Computed values

Compound, Symmetry, System, Method, Strain normal to the (11-20) plane [%]
trigonal Al6P2AsSb3, No. 156, -1.5% isotropic strain within the (11-20) plane, DFT-r2SCAN, 1.007